Simulation summary

r2SCAN+D3(BJ)+SOC predicts that the (11-20) surface of RbSnInCl6 (space group P312) (10.6 Å film) (remark: doubtful: it includes the strain energy of another functional's geometry) has a surface energy of 0.14 J/m².
r²SCAN predicts that a Bi2 O6 Se1(110) slab (space group Ccce) (10.7 Å slab) has a surface energy of 0.24 J/m².